DFT results

LiMoTa₂ [Fm-3m], at the lattice parameters of Ta₂MoZn / GGA-PBE / lowest optical phonon at the zone centre (negative if imaginary) 98.05 cm⁻¹
La2TiFeO6 [P4/mmm] / MACE-MPA-0 (machine-learned potential) / lowest optical phonon at the zone centre (negative if imaginary) -100.8 cm⁻¹
SbGaAlN3 [Cc] / SevenNet-0+D3(BJ) (machine-learned potential) / lowest optical phonon at the zone centre (negative if imaginary) 104.5 cm⁻¹
In4PAs3 [P-43m], +1.6% uniaxial strain along [111], other dimensions held / GGA-PBEsol / lowest optical phonon at the zone centre (negative if imaginary) 51.68 cm⁻¹
MoS₂Se₂W [P-6m2] / PBE+D3(BJ) / lowest optical phonon at the zone centre (negative if imaginary) 32.59 cm⁻¹
Cs2AgScF6 [Fm-3m], on the lattice of Cs2AgGaF6 / GGA-PBEsol / lowest optical phonon at the zone centre (negative if imaginary) 74.79 cm⁻¹
Al₈Pt₃Ti [C222] / EAM (force field) (remark: doubtful: it relaxed to a cell whose proportions differ from the given one's by over 8%) / lowest optical phonon at the zone centre (negative if imaginary) -69.55 cm⁻¹
Mg5Se4Te [I-4m2] / PET-OMat-S+D3(BJ) (machine-learned potential) / lowest optical phonon at the zone centre (negative if imaginary) 39.26 cm⁻¹
3C-SiC [F-43m], +1% biaxial strain in the (111) plane / GGA-PBEsol / lowest optical phonon at the zone centre (negative if imaginary) 768.7 cm⁻¹ / mean electronic relative permittivity 7.093 / long-wavelength refractive index (mean over directions) 2.663 / birefringence (extraordinary less ordinary index) -0.017; vs experimental value: unstrained SiC (3C, F-43m): electronic permittivity 6.5; unstrained SiC (α (4H or 6H)): size of the birefringence 0.043 (single crystal, at 589 nm); unstrained SiC (β, F-43m): refractive index 2.576 (polycrystal, at 1152 nm, CVD)
CoCaCr4O8 [F-43m] / PET-OMat-S (machine-learned potential) (remark: not the ground state) / lowest optical phonon at the zone centre (negative if imaginary) 180.7 cm⁻¹
InS₃Sc, 2D form / GGA-PBE / lowest optical phonon at the zone centre (negative if imaginary) 34.89 cm⁻¹
NbP₂Ta [Imm2], (100) in-plane biaxial strain of +3%, no out-of-plane cell relaxation / GGA-PBEsol / lowest optical phonon at the zone centre (negative if imaginary) 148.9 cm⁻¹
CsCl-type GaNi, (110) in-plane biaxial strain of -3%, no out-of-plane cell relaxation / GGA-PBEsol / lowest optical phonon at the zone centre (negative if imaginary) 227.8 cm⁻¹
GaInS₂ [P-6m2] / optB88-vdW / lowest optical phonon at the zone centre (negative if imaginary) -37.34 cm⁻¹
CdMgSeTe [Pmm2] / PET-OMat-S (machine-learned potential) / lowest optical phonon at the zone centre (negative if imaginary) 47.21 cm⁻¹
Mn₂SeTe [P3m1] / PET-OMat-S (machine-learned potential) (remark: not the ground state) / lowest optical phonon at the zone centre (negative if imaginary) 41.58 cm⁻¹
C₇Nb₃Ta₂V₂ [R3m] / PET-OMat-S (machine-learned potential) / lowest optical phonon at the zone centre (negative if imaginary) 67.15 cm⁻¹
Mg₂O₆SiTi [R3], uniaxially strained by +2% along [0001] / MACE-MPA-0 (machine-learned potential) / lowest optical phonon at the zone centre (negative if imaginary) 207.9 cm⁻¹
AsGa₂P [P3m1], +4.5% shear deformation between [11-20] and [1-100] / r2SCAN meta-GGA / lowest optical phonon at the zone centre (negative if imaginary) 68.42 cm⁻¹
Re2CoGa [Fm-3m] / MACE-MPA-0 (machine-learned potential) / lowest optical phonon at the zone centre (negative if imaginary) 71.62 cm⁻¹
Al₃Ga₃K₂ [R3m] / PET-MAD-S 1.6 (machine-learned potential) / lowest optical phonon at the zone centre (negative if imaginary) -30.58 cm⁻¹
InTe, 2D form, at the lattice parameters of InSe / PET-MAD-S 1.6 (machine-learned potential) / lowest optical phonon at the zone centre (negative if imaginary) 31.15 cm⁻¹
CaO₆PbSn₂ [I-42m] / MACE-MPA-0 (machine-learned potential) / lowest optical phonon at the zone centre (negative if imaginary) -134.9 cm⁻¹
CoMnS [F-43m] / DFT-LDA / lowest optical phonon at the zone centre (negative if imaginary) 228.6 cm⁻¹